{"compound": "B_Si substitutional defect at the (113) twin boundary in C54-type TiSi2", "system": "replacing Si at 1.1 Å from the GB plane, one solute per 0.72 nm² of boundary, axes chosen so that a < b < c", "method": "r2SCAN", "remark": "not checked against measurements; the solute relaxes over 1 Å off that site", "segregation energy E_seg (zero: solute substituting in bulk TiSi2, negative: bound) [eV]": -1.74}